Simulation summary

When In₄AsN₃ (No. 221) is calculated with PBE (remark: doubtful), the density of states within about 0.4 eV of the Fermi level is 0.231 states/eV per atom.